Simulation summary

DFT-PBE run on Co1 Cu1 (Imma) finished: density of states within about 0.4 eV of the Fermi energy = 0.963 states/eV per atom, degree of spin polarisation around E_F = -65.83 %, largest on-site spin moment = 1.651 μB
DFT-PBE run on Hf1 Re2 Si2 Zr1 (Amm2), -0.75% [100] uniaxial strain finished: density of states within about 0.4 eV of the Fermi energy = 0.256 states/eV per atom, E_strained − E_unstrained = 0.717 meV atom⁻¹, uniaxial stress (tension positive) = -1.869 GPa
optB86b-vdW run on Nb1 S7 Se1 W3 (P3m1), +1% [1-100] uniaxial strain finished: density of states within about 0.4 eV of the Fermi energy = 0.192 states/eV per atom
DFT-PBEsol run on O4 Zn3 (Fd-3m), -1.2% equibiaxial strain in (111) finished: density of states within about 0.4 eV of the Fermi energy = 0.806 states/eV per atom, E_strained − E_unstrained = 2.622 meV atom⁻¹, average in-plane normal stress (+ tensile, − compressive) = -3.123 GPa
PW91 run on Cd1 Fe2 O6 Sr3 (C2/m) finished: density of states within about 0.4 eV of the Fermi energy = 0.293 states/eV per atom, degree of spin polarisation around E_F = -54.52 %, largest on-site spin moment = 3.096 μB
rev-vdW-DF2 run on Cu1 Ge2 O6 Pb3 (P4mm) (remark: doubtful) finished: density of states within about 0.4 eV of the Fermi energy = 0.129 states/eV per atom, degree of spin polarisation around E_F = -3.24 %
DFT (r2SCAN) run on CoPdNi2Si8 (Cm), -1.6% biaxial strain in the (001) plane finished: density of states within about 0.4 eV of the Fermi energy = 0.190 states/eV per atom, E_strained − E_unstrained = 4.826 meV atom⁻¹, average in-plane normal stress (+ tensile, − compressive) = -3.588 GPa
DFT-PBE run on Ga3Al3N5As (Cm), -1% biaxial strain in the (001) plane finished: density of states within about 0.4 eV of the Fermi energy = 0.049 states/eV per atom, E_strained − E_unstrained = 2.344 meV atom⁻¹, average in-plane normal stress (+ tensile, − compressive) = -2.842 GPa
DFT-PBE run on Co1 Ru3 Si8 (Pm-3m) finished: density of states within about 0.4 eV of the Fermi energy = 0.535 states/eV per atom
DFT-PBEsol run on Fe1 Mo1 Ni2 (Pmmm), +2% equibiaxial strain in (001) finished: density of states within about 0.4 eV of the Fermi energy = 1.003 states/eV per atom, largest on-site spin moment = 2.279 μB, E_strained − E_unstrained = 13.01 meV atom⁻¹, average in-plane normal stress (+ tensile, − compressive) = 8.922 GPa
DFT-PBE run on Ag1 Al1 Cu2 (P3m1), cell parameters taken from AgCu2Sn (remark: doubtful) finished: density of states within about 0.4 eV of the Fermi energy = 0.279 states/eV per atom
DFT (r2SCAN) run on Ti2TaNbSi8 (Pm) finished: density of states within about 0.4 eV of the Fermi energy = 0.374 states/eV per atom